## w-AlN, aluminum-site lithium paired with nitrogen-site sulfur (Li_{Al}–S_{N}), charge +1, spin 1, about Cs symmetry, nucleus: Al with 4 N at 1.87 to 1.89 Å, 1.89 Å from the atom with the most spin, mean of 4 alike
r²SCAN on HSE06 geometries results
remark: the isotropic part lacks core polarization
isotropic ²⁷Al HFCC: -13.9 MHz
b(²⁷Al) = (A∥ − A_iso)/2: 0.32 MHz

## α-Al2O3 (R-3c), aluminum-site vanadium, charge -1, spin 3/2, about C3 symmetry, nucleus: Al with 6 O at 1.86 to 1.99 Å, 3.51 Å from the atom with the most spin, mean of 3 alike
r²SCAN on HSE06 geometries results
remark: the isotropic part lacks core polarization
isotropic ²⁷Al HFCC: 4.64 MHz
b(²⁷Al) = (A∥ − A_iso)/2: 0.62 MHz